1. hydroxylated monoclinic HfO2(-111), with 2.3 terminal OH and 2.3 bridging OH per nm², after replacing 3.1 OH per nm² by Br, reaction OH(surface) + HBr(g) → Br(surface) + H2O(g), 1.31 nm² cell: HSE06//r²SCAN+rVV10 (remark: not checked against measurements) avg. reaction energy, zero to current coverage -0.43 eV, average reaction energy from 1.5 per nm² to this coverage -0.28 eV
2. Si(CH3)(OH)(a) → SiCH3(a) + OH(a) on the ruthenium (0001) surface: rev-vdW-DF2 (remark: not checked against measurements) surface reaction energy ΔE, each adsorbate in its own cell 0.18 eV
3. cuprite (cuprous oxide), Zn-for-Cu substitution (Zn(Cu)), in its lowest form at each charge: HSE06 (remark: not checked against measurements) formation enthalpy change ΔHf of the defect (q = +1, EF = E_VBM) at -1.5% hydrostatic volumetric strain 32 meV, formation enthalpy change ΔHf of the defect (q = +1, EF = E_VBM) at +1.5% hydrostatic volumetric strain -31 meV, E_f(ε) − E_f(0) for charge state q = +1 with EF at the VBM, biaxial strain ε = -2% in the (001) plane, most favorable orientation 68 meV, E_f(ε) − E_f(0) for charge state q = +1 with EF at the VBM, biaxial strain ε = +2% in the (001) plane, most favorable orientation 84 meV, change in defect formation energy at -1% strain under uniaxial stress along [110] for charge state +1, most favorable orientation, Fermi level at the VBM 19 meV, change in defect formation energy at +1% strain under uniaxial stress along [110] for charge state +1, most favorable orientation, Fermi level at the VBM 10 meV
4. germanium (Ge) (Fd-3m), in hydrostatic tension: r²SCAN σ_hyd (tensile, mean linear strain 12%) 10.6 GPa, σ_hyd (tensile, mean linear strain 14%) 10.8 GPa, σ_hyd (tensile, mean linear strain 16%) 10.8 GPa, σ_hyd (tensile, mean linear strain 18%) 10.7 GPa, σ_hyd (tensile, mean linear strain 20%) 10.5 GPa
5. isolated neutral Cl–Re atom pair, lowest electronic state found, spin-unrestricted: scalar-relativistic r²SCAN number of unpaired electrons (nα − nβ) at r = 0.3 Å 2, number of unpaired electrons (nα − nβ) at r = 0.35 Å 2, number of unpaired electrons (nα − nβ) at r = 0.4 Å 2, number of unpaired electrons (nα − nβ) at r = 0.45 Å 2, number of unpaired electrons (nα − nβ) at r = 0.5 Å 2, number of unpaired electrons (nα − nβ) at r = 0.6 Å 2
6. gas-phase dissociation MoCl3(NEtMe) → MoCl3 + NEtMe: r²SCAN-D4//ωB97X-D3(BJ) (remark: not checked against measurements) 0 K bond dissociation energy 2.88 eV
7. H/O/TiN(111) with a full O layer on the next-layer N sites and an H:O ratio of 1:3, H sitting on O, reaction Ru(tmm)(CO)3 → Ru(tmm)(CO)2* + CO (Ru(tmm)(CO)3 = tricarbonyl(trimethylenemethane)ruthenium) at a full inhibitor layer of trimethoxy(propyl)silane (bound by Si(nPr)(OMe)3 + H* → SiC5H13O2* + CH4O; 1.8 per nm²), 1.62 nm² cell: optB88-vdW//r²SCAN+rVV10 (remark: not checked against measurements; from a constrained structure, not a true saddle) transition-state energy relative to the separated reactants 1.32 eV, transition-state energy relative to the adsorbed state 2.10 eV, ΔE‡ shift of the TS level by the inhibitor (inhibited − uninhibited, best site on each) 0.41 eV
8. interstitial O in an amorphous Al2O3 stack with Mo(110) electrodes on both sides and 6.2 extra O per nm², 1.4 Å from the electrode's outer plane at interface 1, 8.9×10¹³ per cm²: r²SCAN (remark: one site in one model; the defect moves or rebonds away from this site) defect-induced gain in Bader electrons of the electrode -1.00, d_min of the O atom (bond to Al) 1.82 Å, QTAIM atomic charge of O -1.37 e
9. the Si vacancy on Si-terminated C49 TiSi2(010), ideal cut, lowest-energy termination: r²SCAN (remark: not checked against measurements; this ideal face wouldn't be stable in equilibrium) ν0 along [100] from the Vineyard formula 41 THz, unstable-mode frequency at the saddle point, [100] hop (magnitude) 3.6 THz
10. α-cristobalite SiO2(101) slab with a surface concentration of 4.9 F atoms per nm², ligand transfer F* + AlCl2(CH3) → Cl* + AlFCl(CH3), which hands Cl to a top Si atom (originally bonded to 3 O and 1 F), 1.63 nm² cell: transition-state theory on ωB97M-V//r²SCAN+rVV10 with a CCSD(T) cluster correction (remark: r2SCAN+rVV10 missed its lab check on barriers; a higher saddle may lie on the way; the products lie above the transition state) lg(r/s⁻¹) per free surface site at 150 °C, starting from the gas at a pressure of 1 Torr -5.0, lg(r/s⁻¹) per free surface site at 250 °C, starting from the gas at a pressure of 1 Torr -4.0, lg(r/s⁻¹) per free surface site at 350 °C, starting from the gas at a pressure of 1 Torr -3.4, base-10 logarithm of the forward rate constant in s⁻¹ at 150 °C, with the adsorbed state as the initial state 0.3, base-10 logarithm of the forward rate constant in s⁻¹ at 250 °C, with the adsorbed state as the initial state 2.5, base-10 logarithm of the forward rate constant in s⁻¹ at 350 °C, with the adsorbed state as the initial state 4.0
11. a-InGaZnO4 (cooling rate 270 K/ps), O atom (neighbours Zn at 1.94 Å (which has 4 O), In at 2.05 Å (5 O), In at 2.06 Å (5 O)), defect-free, quenched sample 2: HSE06 ΔSCF on r²SCAN geometries (remark: not checked against measurements; a learned potential made the glass) O 1s chemical shift in binding energy, referenced to the average of all O sites in the defect-free film -0.80 eV
12. the gas-phase dissociative ionization e⁻ + ScBr → Sc + Br⁺ + 2 e⁻: ωB97M-V//ωB97X-D3(BJ) (remark: not checked against measurements; includes a large, rough spin-orbit shift; a ground state's spin is unsure) thermodynamic threshold (T = 0 K) 15.40 eV